{"formula": "amorphous InGaZnO4 cooled from the melt at 270 K/ps", "case": "O atom (bonded to 1 In, 1 Ga and 1 Zn; 2.48 Å from the defect) at an O vacancy holding one H (charge -1; as H on metal; the missing O was bonded to 2 In and 2 Ga; nearest metals Ga at 2.1 Å, In at 2.4 Å, Ga at 2.4 Å, In at 2.8 Å and In at 3.2 Å)", "xc": "r2SCAN meta-GGA", "remark": "such values missed their lab check; a learned potential made the glass; it may ionize in a larger cell; metals trap two of the electrons, and in HSE06 such forms are almost never as stable as charge +1; includes a lasting rearrangement of the glass", "¹⁷O QCC (C_Q) [MHz]": 4.96, "asymmetry parameter of the nuclear quadrupole interaction": 0.43}